| Formula | Space group | Case | Functional | Remark | Result |
|---|---|---|---|---|---|
| reaction of the HF2⁻ anion with InCl2(H2O)–NHIn(OH)2(H2O) (model compound for InN) that cleaves the In–N linkage in water | - | with 3 extra explicit water molecules and 1 M etchant, route where the new group first attaches to the metal | LC-ωPBE-D3(BJ)/SMD//B3LYP-D4 | this method missed its lab check; the change with temperature is unreliable; the metal has fewer neighbors than in many solids, so may react far more easily than its film; the metal may hold too few waters; ωB97M-V's barriers on metals are below measured ones; forms with a further bridge, which can be much lower, were left out | log10(k_Eyring/s⁻¹) per bond at 80 °C with 1 mol/L etchant 2.6 |
| non-centrosymmetric orthorhombic Pca21 Hf0.5Zr0.5O2 with Se on 6.25% of the anion positions | - | σ = 0, Hf16Zr16O60Se4 SQS (one configuration), monodomain, direction 1 = longest axis, direction 3 = +P defined from the fluorite structure | r2SCAN+rVV10 | not checked against measurements | C44 41 GPa; C55 82 GPa; C66 106 GPa |
| OH/H-terminated Si(100)-(2×1) (one of each per dimer, all OH on the same side of the dimer row) | - | S atom (in F2S, which has no bond to the surface; bonded to 2 F; accepting an H bond from O) of reacted SF4 (split into F2S (with no bond to the surface) and 2 × F (on Si)), adsorbate coverage of 0.85 per nm² | r2SCAN ΔSCF on r2SCAN+rVV10 geometries | not checked against measurements; the surface is metastable, as it has a lower form; other products may be lower | S 2p3/2 XPS shift due to initial-state effects, relative to S with 4 bonded F neighbors in SF4 vapor -3.69 eV |
| fluorinated monoclinic HfO2(-111) surface with 18.3 F atoms per nm² | - | one impact of a neutral 25 eV F atom, normal incidence, aim point 0.1 Å from the highest-lying Hf, line–atom distances 0.54 Å (F, 1.8 Å above top) and 0.10 Å (Hf, at top), 0 K slab | RPBE on r2SCAN geometries | not checked against measurements; one trajectory, not a mean | long-term energy change, relaxed F-bearing slab and sputtered species at rest, relative to the intact slab plus the free F projectile 1.56 eV |
| hexagonal GaN | - | O-F pair (O_N–F_i), charge 0, Cs symmetry, local vibrational mode: the highest of 5, mostly of atoms other than the defect's O and F | DFT-r2SCAN | may lie within the host's longitudinal optical band | vibrational frequency in the harmonic approximation 785 1/cm; harmonic mode frequency ω (72-site supercell, Brillouin zone sampled at one point) 786 1/cm |
| clean Co(0001) | - | C atom (in CF; bonded to F, and to 3 Co of the surface) of reacted CF2 (split into CF (on Co) and F (on Co)), adsorbate coverage of 1.19 per nm² | r2SCAN ΔSCF on r2SCAN+rVV10 geometries | its lab check passed, but had no case like this; other products may be lower | C 1s BE (vs. EF, one-point calibration to experiment) 284.78 eV |
| vapor-phase oxidative addition (OA) step IrCl(CO)3 + CH4 → IrH(CH3)Cl(CO)3 | - | - | r2SCAN-D4//ωB97X-D3(BJ) | the same calculation in ωB97M-V missed its lab check on activation energies | enthalpic barrier at 298 K from infinitely separated reactants along the singlet reaction path 136.8 kJ mol⁻¹ |
| Ti2N | P42/mnm | interstitial B, under 1 bar each of B2H6 and H2, if no compound forms | r2SCAN+rVV10 on rescaled r2SCAN geometries | not checked against measurements; beyond the dilute limit, so only a formal value | common logarithm of the equilibrium B-to-host atom ratio in solid solution at 100 °C -0.1; common logarithm of the equilibrium B-to-host atom ratio in solid solution at 400 °C 2.5; common logarithm of the equilibrium B-to-host atom ratio in solid solution at 800 °C 3.8 |
| α-Al2O3(0001) (hydroxylated, bridging OH: 15.3 nm⁻²) | - | band of the symmetric Al-O stretch of OH bonded to two Al and Ru (mixed with the Al-O stretch of O bonded to two Al and Ru; one mode per cell) at the reacting site after the step O-H* + RuCp2 → O-Ru(C5H5)* + CpH, 1.4 nm² supercell | DFT-PBEsol | the product may have lower forms | mean internuclear distance r of the bonds taking part in the stretch 1.866 angstrom |
| reaction Ir(EtCp)(cod)* → Ir(cod)* + (EtCp)* on Ir(111) precovered with 5.6 CO per nm² | - | 1.61 nm² cell, cod: 1,5-cyclooctadiene | r2SCAN+rVV10//rev-vdW-DF2 | the same calculation in rev-vdW-DF2 missed its lab check on clean surfaces' barriers; the barrier may be too high, as the path starts above the reactants' lowest state; DFT didn't follow the whole path | forward activation barrier from the adsorbed reactant 1.25 eV |
| Al3Sc | Pm-3m | random substitution of aluminum by silver, 2.9 defects per 100 lattice sites, i.e. 4% of the Al sublattice, static lattice, directionally averaged | LDA + Kubo-Greenwood on PBEsol geometries | - | residual electrical resistivity 14.9 μΩ-cm; residual resistivity per unit defect concentration 5.2 μΩ cm per % of sites |
| aqueous [Hf(C4H4O4)(OH)2(H2O)2] | - | octahedral, singlet, ligand bound by 2 carboxyl O; ligand, in any protonation state: succinate | ωB97M-V/SMD//B3LYP-D4 with 12 explicit outer waters | - | Σq_IAO(outer H2O) 0.08 e |
| Hf0.5Zr0.5O2/SiO2 on a (001)-oriented silicon substrate | - | interstitial H (charge -1; 2.5 Å into the amorphous SiO2 from the SiO2/Hf0.5Zr0.5O2 interface nearest the channel's lower face; nearest its centre are H at 0.0 Å, Si at 1.5 Å and O at 2.3 Å) in a stack | PBEsol on HSE06 geometries | atoms' shifts narrowly missed their lab check; one small model of the interface; atoms move off their sites | initial-state Si 2p binding energy shift due to the defect, for a single atom 1.5 Å from the defect centre -1.05 eV; initial-state O 1s binding energy shift due to the defect, for a single atom 2.3 Å from the defect centre -1.21 eV; defect-induced O 1s BE shift without final-state effects (one atom 2.5 Å from the defect center, lower signed value of the 2 site types there) -0.19 eV; defect-induced ΔEB(O 1s) (initial state, one atom 2.5 Å from the defect center, higher of 2 distinct values there) 0.10 eV; initial-state O 1s binding energy shift due to the defect, for a single atom 2.6 Å from the defect centre 0.02 eV; initial-state O 1s binding energy shift due to the defect, for a single atom 3.1 Å from the defect centre 0.10 eV |
| N on Si's site with added H near the interface of Si3N4 on Si(001) | - | 4.3 Å into the Si from interface 1 | DFT-HSE06 | one site in one model; a metastable level; this method missed its lab check | thermodynamic transition level ε(+2/+1) relative to the Si valence band maximum 0.48 eV |
| non-crystalline In2O3 | - | O atom (bonded to 4 In; 2.74 Å from the defect) at interstitial H (charge -1; as a hydroxyl; nearest metals In at 2.6 Å, In at 2.7 Å, In at 2.7 Å, In at 2.7 Å and In at 2.9 Å) | DFT-r2SCAN | not checked against measurements; a learned potential made the glass; it may ionize in a larger cell; metals trap two of the electrons, and in HSE06 such forms are almost never as stable as charge +1; without the cell's charged background, about 0.2 eV higher per unit of positive charge; with the core hole its sign may differ | O 1s binding energy shift in the initial-state approximation, relative to the O mean in the pristine film 0.06 eV; ΔEB(O 1s, initial state) with respect to the same site in the defect-free cell 0.19 eV |
| GaSb (F-43m) with O on 6.25% of the Sb sites (1.1×10²¹ cm⁻³) | - | periodic array of neutral dopants, at the undoped r2SCAN+rVV10 lattice, a competing form, site symmetry -43m | DFT-r2SCAN | not checked against measurements | total-energy difference from the preferred dopant configuration with site point group 3m 0.11 eV; mean nearest-neighbour distance of oxygen 2.184 angstrom; O displacement from the substitutional site 0.00 angstrom |
| amorphous In-Ga-Zn oxide (In:Ga:Zn = 1:1:4) | - | O atom (bonded to 2 In and 2 Zn at 2.05 to 2.16 Å), defect-free, quenched sample 5 | DFT-r2SCAN | such values missed their lab check; a learned potential made the glass | ¹⁷O quadrupole coupling constant (C_Q) 2.71 MHz; asymmetry parameter η of the electric field gradient tensor 0.28 |
| monoclinic Ga2O3 | - | Se atom occupying an O lattice site (Se_O), O site surrounded by 4 Ga atoms averaging 2.01 Å away, m_tot(q = +5) = 1 μB, m_tot(q = +4) = 0 μB | DFT-HSE06 | it has rearranged away from the named sites; one charge is never the lowest (negative U); an unsure charge correction; such values missed their lab check | Franck–Condon shift dFC in charge state +5, from the geometry of charge state +4 1.21 eV; Huang–Rhys factor for lattice relaxation after the charge-state change +4 → +5, evaluated in charge state +5 35; accepting-mode phonon energy ħΩ for charge state +5, along the +5/+4 configuration coordinate 29 meV; Franck–Condon shift dFC in charge state +4, from the geometry of charge state +5 1.47 eV; Huang–Rhys factor for lattice relaxation after the charge-state change +5 → +4, evaluated in charge state +4 40; accepting-mode phonon energy ħΩ for charge state +4, along the +5/+4 configuration coordinate 32 meV |
| amorphous Ga-Zn-O with Ga:Zn = 1:5 | - | Zn atom (bonded to 4 O; 2.77 Å from the defect) at interstitial H (charge -1; as H on metal; nearest metals Zn at 1.7 Å, Zn at 1.7 Å, Zn at 2.2 Å, Zn at 2.8 Å and Zn at 3.4 Å) | HSE06 on r2SCAN geometries | such values missed their lab check; a learned potential made the glass; usually not the lowest form at this charge | ⁶⁷Zn C_Q 14.0 MHz |
| OH overlayer on the Al/Cu-terminated η2-CuAl(001) surface, indexed with b < c < a | - | 1.23 nm² surface supercell | RPBE//rev-vdW-DF2 | not checked against measurements; the surface itself rearranges; lies above a mixture of thinner and denser layers in rev-vdW-DF2 | average formation energy per adsorbate at a coverage of 2.4 nm⁻², relative to gas-phase H2O and H2 -1.13 eV |
| acetic acid adsorbed on Pt(111), with a quarter layer of O in fcc hollows (2×2) | - | coverage 0.94 per nm², intact | rev-vdW-DF2 | at best metastable, as a reacted form is lower in r2SCAN+rVV10 | length of the shortest adsorbate-to-surface O-Pt bond 2.21 angstrom |
| gaseous Sb(SMe)3⁺ | - | doublet, cation of: tris(methanethiolato)antimony | ωB97X-D3(BJ) | - | center-to-ligand d_min(Sb–S) 2.340 angstrom; longest center-to-ligand Sb–S distance 2.451 angstrom; smallest angle between two Sb–S bonds at the same Sb atom 69 deg; max. bond angle S-Sb-S 99 deg |
| the gas-phase abstraction Ga(CH3)3 + F → Ga(CH2)(CH3)2 + HF | - | - | ωB97M-V//ωB97X-D3(BJ) | - | H(products) − H(reactants) at 298 K -145.4 kJ mol⁻¹; Gibbs free energy of reaction at 100 °C and 1 bar -154.1 kJ mol⁻¹; Gibbs free energy of reaction at 200 °C and 1 bar -157.0 kJ mol⁻¹; Gibbs free energy of reaction at 300 °C and 1 bar -160.0 kJ mol⁻¹; Gibbs free energy of reaction at 400 °C and 1 bar -163.0 kJ mol⁻¹ |
| rutile SnO2(110), hydroxylated with 4.7 terminal OH/nm² and 4.7 bridging OH/nm² | - | reaction O-SnMe(NMe2)2* + H2O → O-SnMe(NMe2)(OH)* + HNMe2 (co-reactant's ligand exchange; following O-H* + SnMe(NMe2)3 → O-SnMe(NMe2)2* + HNMe2; the grafted Sn is bonded to one O and one OH of the surface), surface cell area 1.29 nm² | rev-vdW-DF2//r2SCAN+rVV10 | r2SCAN+rVV10 missed its lab check on barriers; a barrierless path may exist; a lower path may exist; no saddle was found; sensitive to the slab's thickness | barrier height referenced to the adsorbed state 0.29 eV |